DFT results

Compound & Symmetry & System & Method & Remark & Result \\
\hline
Sr2Zn2InGa5 & C2 & - & BLYP & - & average DOS within approximately ±0.2 eV of the Fermi level 0.377 states/eV per atom \\
In5AlAs2P4 & P1, triclinic & biaxially strained by +1% in the (010) plane & TPSSh & - & theoretical direct gap E_g,dir 1.308 eV \\
ordered GaSe0.5S0.5 & R3m, rhombohedral & ordering with R3m symmetry, 50% of pairs unlike & MACE-MPA-0+D3(BJ) (machine-learned potential) & - & configurational energy (P2/m ordering taken as zero) -0.310 meV/atom \\
AgC2Se2O6F6 & P-1 & - & r2SCAN+D3(BJ) & - & E_f -0.97 eV per atom \\
Mg2RhCuO6 & R3, rhombohedral & +3% uniaxial deformation along [11-20] & GGA-PBEsol & doubtful: the average over energy may be far from the value at the Fermi level itself, and can even change the other way & average DOS within approximately ±0.2 eV of the Fermi level 0.666 states/eV per atom \\
HfMo3Se2Te6 & P3m1, trigonal & - & r2SCAN+rVV10 & - & average volume per atom 25.6 Å³ per atom \\
Pb2MgS3 & I4/mmm & - & EV93 & - & electron band mass 0.32 m_0 \\
CoAg & R-3m, rhombohedral & under 2 GPa & PBEsol+DMFT & - & long-time d-shell moment in the paramagnet (maximum over sites) 1.427 μ_B; instantaneous d-shell moment (maximum over sites) 1.796 μ_B; quasiparticle mass renormalization 5.245 \\